Calculated properties

According to WC, Fe<sub>5</sub>Co<sub>4</sub>Ni (P4/mmm, no. 123) (remark: doubtful: it includes the strain energy of another functional's geometry) has a ΔE<sub>f</sub> of 0.00 eV atom⁻¹.

According to PBE, Cr<sub>4</sub>Pt<sub>2</sub>B (Fd-3m, no. 227) has a ΔE<sub>f</sub> of 0.03 eV atom⁻¹.

According to PBE, RuNi2Si6 (P-3m1) has a ΔE<sub>f</sub> of -0.34 eV atom⁻¹.

At the optB88-vdW level, K2PdBr3Cl (Amm2) shows a ΔE<sub>f</sub> of -1.51 eV atom⁻¹.

At the LDA level, Ge<sub>4</sub>S<sub>2</sub>TeSe (Pm, no. 6) (remark: doubtful: it includes the strain energy of another functional's geometry) shows a ΔE<sub>f</sub> of -0.18 eV atom⁻¹.

According to MACE-MPA-0+D3(BJ) (machine-learned potential), CdAl<sub>2</sub>SiO<sub>6</sub> (P-3m1, no. 164) has a ΔE<sub>f</sub> of -2.41 eV atom⁻¹.

According to LDA, Ba<sub>2</sub>AlTaO<sub>6</sub> (P4/mmm, no. 123) (remark: doubtful: it includes the strain energy of another functional's geometry) has a ΔE<sub>f</sub> of -3.34 eV atom⁻¹.

At the PBEsol level, GaAlO<sub>3</sub> (R-3, no. 148) (R-3-ordered, unlike-pair fraction 62%) shows a ΔE<sub>f</sub> of -2.54 eV atom⁻¹.